First-principles data

1. Pt₃TeS₂Se₃ (No. 156): HSE06+D3(BJ) (remark: doubtful: it relaxed to a cell whose proportions differ from the given one's by over 8%) computed VBM–CBM gap 0.00 eV
2. ordered Mg₀.₂₅Zn₀.₇₅SiAs₂ (No. 1): HSE06 computed VBM–CBM gap 1.78 eV
3. K₂Na₂OSe (No. 99), under biaxial strain of +0.8% in the (100) plane: DD-r2SCANH computed VBM–CBM gap 4.05 eV
4. Ba₂AgCu (No. 160), under biaxial strain of -1% in the (112̄0) plane: HISS computed VBM–CBM gap 0.00 eV
5. Sc₂HfN₂ (No. 71): AM05 computed VBM–CBM gap 0.00 eV
6. ordered Ti₁.₅Zr₁.₅Au (No. 155): r2SCAN+rVV10 computed VBM–CBM gap 0.00 eV
7. BaMgSe₂ (No. 123): BLYP computed VBM–CBM gap 0.34 eV
8. AuCuGa₂Se₄ (No. 121): HSE06 computed VBM–CBM gap 0.50 eV
9. beta-BeO, 5 GPa: HSE06 computed VBM–CBM gap 9.28 eV [experimental value: BeO (P63mc) at ambient pressure: band gap = 10.6 eV]
10. BeZn₃Se₄ (No. 215): MN15-L computed VBM–CBM gap 2.83 eV
11. LaYMo2N6 (Pm): LDA computed VBM–CBM gap 1.23 eV
12. In2NAs (P-4m2), -2.4% biaxial strain in the (001) plane, other dimensions held: SCAN computed VBM–CBM gap 0.00 eV